Simulation summary

Experimentally, YGe (Cmcm) has a band gap of 0 eV (metallic, no gap). With HSE12, we obtain for monoclinic YGe (#11) a calculated bandgap of 0.00 eV.
With DFT-LDA, we obtain for monoclinic K2HSBr (#11) a heat of formation of -1.43 eV/atom.